DFT results

Crystal; Symmetry; System; Theory; Remark; Substitution energy [eV]
CaAu2Al; Pnma; Zn substituting for Al, 1 in 8; r²SCAN+SOC; doubtful: it includes the strain energy of another functional's geometry; 0.46